Q: What does HSE06 hybrid DFT give for the (110) surface of HfPdCuIn in F-43m (6.8 Å film)?
A: The calculated band gap is 0.00 eV.

Q: What does BLYP give for Sc3Au2Cu(110) in P4/mmm (4.7 Å thin film)?
A: The calculated band gap is 0.00 eV.